First-principles data

Compound	Symmetry	System	Theory	Calculated band gap [eV]
Ir$_{5}$Au	P4/mmm, #123	-	DFT-HSE06	0.00
Ni2CuTi5	Imm2	-	rMS-RPBEl	0.00
VPtS$_{3}$Se	P3m1, #156	ferromagnetic (0001) planes stacked antiferromagnetically	TM	0.00
V$_{3}$Mn$_{3}$Ge$_{2}$	Pmm2, #25	-	DFT-PBEsol	0.00
phenanthrene (C$_{14}$H$_{10}$)	-	at p = 2 GPa	DFT (LDA)	2.57
lutetium fluoride (LuF$_{3}$)	P6$_{3}$/m, #176	-	DFT-r2SCAN	8.58
Ag2S3	R-3m	-	rVV10	0.00
Te$_{7}$O$_{6}$F$_{30}$	R$\bar{3}$, #148	-	DD-r2SCANH	7.64